DFT results

formula & case & functional & remark & calculated band gap E$_{g}$ [eV] \\
\hline
HfS$_{2}$-supported PtSSe layer (Se-Pt-S bottom to top) in AbC BcA registry & sites lettered from the bottom, anions in capitals, strained to a common lattice & HSE06 on r2SCAN+rVV10 geometries & not checked against measurements & 1.25 \\